Simulation summary

DD-r2SCANH with spin-orbit coupling predicts that AgCu2TaTe4 (P-42m) has a difference between the lowest direct and fundamental band gaps (E<sub>dir</sub> − E<sub>g</sub>) in DD-r2SCANH of 0.66 eV.

DD-r2SCANH with spin-orbit coupling predicts that BaTiO(BO3)F (P63) has a difference between the lowest direct and fundamental band gaps (E<sub>dir</sub> − E<sub>g</sub>) in DD-r2SCANH of 0.03 eV.

DD-r2SCANH with spin-orbit coupling gives PtSnO4 (P2/m) a difference between the lowest direct and fundamental band gaps (E<sub>dir</sub> − E<sub>g</sub>) in DD-r2SCANH of 0.00 eV.

DD-r2SCANH with spin-orbit coupling gives GeVO<sub>4</sub>F (#11) a difference between the lowest direct and fundamental band gaps (E<sub>dir</sub> − E<sub>g</sub>) in DD-r2SCANH of 0.12 eV.

DD-r2SCANH with spin-orbit coupling predicts that Lu<sub>2</sub>O<sub>3</sub> (#167) has a difference between the lowest direct and fundamental band gaps (E<sub>dir</sub> − E<sub>g</sub>) in DD-r2SCANH of 0.00 eV.

DD-r2SCANH with spin-orbit coupling gives Tl5VO5 (P1) a difference between the lowest direct and fundamental band gaps (E<sub>dir</sub> − E<sub>g</sub>) in DD-r2SCANH of 0.17 eV.

DD-r2SCANH with spin-orbit coupling predicts that Zr(TeO3)2 (Pa-3) has a difference between the lowest direct and fundamental band gaps (E<sub>dir</sub> − E<sub>g</sub>) in DD-r2SCANH of 0.00 eV.

DD-r2SCANH with spin-orbit coupling gives AgBiTi2O6 (R3) a difference between the lowest direct and fundamental band gaps (E<sub>dir</sub> − E<sub>g</sub>) in DD-r2SCANH of 0.21 eV.